DFT results

At the r²SCAN + transition-state theory with a kT/h prefactor level, a regular O atom near the interface of GeO2 on Ge(001) (0.6 Å into the amorphous GeO2 from interface 1, total charge +1, reaction: H in a bond of the channel → H on the interface's O) (remark: one path at one site in one model; an end point may not be fully relaxed; more than one step, with one saddle converged; the reactants have a lower arrangement; not checked against measurements) shows a log10 of the zero-point-corrected forward rate per second (at 125 °C) of 4.7 and a log10 of the zero-point-corrected forward rate per second (at 400 °C) of 8.3.
At the HSE06 + transition-state theory with a kT/h prefactor level, a near-interface Si dangling bond with three O back-bonds at SiO₂/Si-strained Si₀.₇₅Ge₀.₂₅(001) (3.6 Å into the amorphous SiO2 from interface 2, total charge 0, reaction: Si-H + H2S → Si-SH + H2) (remark: one path at one site in one model; not checked against measurements) shows a log10 of the zero-point-corrected forward rate per second (at 125 °C) of -8.4 and a log10 of the zero-point-corrected forward rate per second (at 400 °C) of 0.6.
According to HISS + transition-state theory with a kT/h prefactor, a Si dangling bond (backed by three Si, a centre of the Pb family) near the interface of structural model 2 of the Si(001)/SiO₂ interface (1.1 Å into the Si from interface 1, total charge 0, reaction: Si-H → bare Si + H in a nearby bond) (remark: one path at one site in one model; the same calculation in HSE06 missed its lab check) has a log10 of the zero-point-corrected forward rate per second (at 125 °C) of -23.5, a log10 of the zero-point-corrected forward rate per second (at 400 °C) of -8.4, a log10 of the zero-point-corrected reverse rate per second (at 125 °C) of 3.6 and a log10 of the zero-point-corrected reverse rate per second (at 400 °C) of 7.6.
According to r²SCAN + transition-state theory with a kT/h prefactor, an N dangling bond bonded to two Al and one Ga, close to the interface of Si₃N₄ on polar Al₀.₂₅Ga₀.₇₅N faces (0.8 Å into the Al0.25Ga0.75N from interface 2, the N face, (000-1), of Al0.25Ga0.75N against Si3N4, total charge 0, reaction: N-H → bare N + H on a nearby anion) (remark: one path at one site in one model; not checked against measurements) has a log10 of the zero-point-corrected forward rate per second (at 125 °C) of 4.5, a log10 of the zero-point-corrected forward rate per second (at 400 °C) of 8.2, a log10 of the zero-point-corrected reverse rate per second (at 125 °C) of 5.3 and a log10 of the zero-point-corrected reverse rate per second (at 400 °C) of 8.6.
At the RPBE + transition-state theory with a kT/h prefactor level, an undercoordinated Si atom with one dangling bond and one bond each to Ge, O and Si in the vicinity of the interface of SiO₂ with strained Si₀.₅Ge₀.₅(001) lattice-matched to Si (0.7 Å into the Si0.5Ge0.5 from interface 2, total charge 0, reaction: Si-H + H2O → Si-OH + H2) (remark: one path at one site in one model; an end point may not be fully relaxed; not checked against measurements) shows a log10 of the zero-point-corrected forward rate per second (at 125 °C) of -4.9, a log10 of the zero-point-corrected forward rate per second (at 400 °C) of 2.6, a log10 of the zero-point-corrected reverse rate per second (at 125 °C) of -4.2 and a log10 of the zero-point-corrected reverse rate per second (at 400 °C) of 3.0.
At the RPBE + transition-state theory with a kT/h prefactor level, a near-interface dangling-bond defect on a C atom bonded to three Si atoms, in SiO₂ on the polar (0001)/(000-1) surfaces of 4H-SiC (0.8 Å into the 4H-SiC from interface 2, the C face, (000-1), of 4H-SiC against SiO2, total charge 0, reaction: C• + H2S → C-SH + H) (remark: one path at one site in one model; the bonds that change differ from those named; not checked against measurements) shows a log10 of the zero-point-corrected forward rate per second (at 125 °C) of -13.2 and a log10 of the zero-point-corrected forward rate per second (at 400 °C) of -2.3.
According to LC-ωPBE + transition-state theory with a kT/h prefactor, a threefold-coordinated As with a dangling bond (bonded to one Al, one Ga and one In) near the interface of Al₂O₃ on As-terminated (001) In₀.₅Ga₀.₅As (1.1 Å into the In0.5Ga0.5As from interface 1, the upper As-terminated (001) face of In0.5Ga0.5As against Al2O3, total charge 0, reaction: among the atoms of As• + NH3, a step that breaks As-As and N-H and forms As-H and As-N) (remark: one path at one site in one model; a more direct path may be much lower; an end point may not be fully relaxed; not checked against measurements) has a log10 of the zero-point-corrected forward rate per second (at 125 °C) of -0.2, a log10 of the zero-point-corrected forward rate per second (at 400 °C) of 5.4, a log10 of the zero-point-corrected reverse rate per second (at 125 °C) of 6.3 and a log10 of the zero-point-corrected reverse rate per second (at 400 °C) of 9.2.
According to r²SCAN + transition-state theory with a kT/h prefactor, a Ge dangling bond (backed by two Si and one Ge) near the interface of SiO2 on relaxed Si0.25Ge0.75(001) (0.9 Å into the Si0.25Ge0.75 from interface 1, total charge 0, reaction: Ge• + H2O → Ge-OH + H) (remark: one path at one site in one model; the released atom ends up bonded, not free; not checked against measurements) has a log10 of the zero-point-corrected forward rate per second (at 125 °C) of 3.2 and a log10 of the zero-point-corrected forward rate per second (at 400 °C) of 7.4.
At the HISS + transition-state theory with a kT/h prefactor level, a regular Si-O bond near the interface of monoclinic HfO2(001) on amorphous SiO2 (0.6 Å into the amorphous SiO2 from interface 1, total charge 0, reaction: Si-O + NH3 → Si-NH2 + H-O) (remark: one path at one site in one model; the bonds that change differ from those named; not checked against measurements) shows a log10 of the zero-point-corrected forward rate per second (at 125 °C) of -8.8, a log10 of the zero-point-corrected forward rate per second (at 400 °C) of 0.3, a log10 of the zero-point-corrected reverse rate per second (at 125 °C) of -4.2 and a log10 of the zero-point-corrected reverse rate per second (at 400 °C) of 3.0.
According to r²SCAN+rVV10 + transition-state theory with a kT/h prefactor, an intact Ge-O bond near the HfO₂/Ge interface on the (001) face (0.0 Å into the Ge from interface 1, the upper (001) face of Ge against HfO2, total charge 0, reaction: Ge-O + H2 → Ge-H + H-O) (remark: one path at one site in one model; the bonds that change differ from those named; an end point may not be fully relaxed; not checked against measurements) has a log10 of the zero-point-corrected forward rate per second (at 125 °C) of -8.6, a log10 of the zero-point-corrected forward rate per second (at 400 °C) of 0.4, a log10 of the zero-point-corrected reverse rate per second (at 125 °C) of -5.7 and a log10 of the zero-point-corrected reverse rate per second (at 400 °C) of 2.1.